With r2SCAN+D3(BJ), we obtain for pyrite-type SiO2 (Pa-3) (remark: doubtful: it includes the strain energy of another functional's geometry) a ΔHf of -2.48 eV atom⁻¹. As measured, SiO2 (alpha quartz, P3121) has a formation enthalpy of -910.94 kJ/mol. Calculations on In5SnAsP2Te (P1) with r2SCAN yield a ΔHf of -0.29 eV atom⁻¹.